{"compound": "adsorbate-free Cu(111)", "system": "surface Cu atom (bonded to 9 Cu, and to N of the adsorbate; 0.1 Å above the adsorbate-free surface's top heavy atom; one of 3 alike) beside intact adsorbed NH, adsorbed at an areal density of 1.14/nm²", "method": "RPBE ΔSCF on r2SCAN+rVV10 geometries", "core-level Cu 2p3/2 binding energy (from the Fermi level, calibrated to one measured line) [eV]": 932.58, "core-level Cu 2p3/2 binding-energy shift (relative to the substrate's own line) [eV]": -0.23}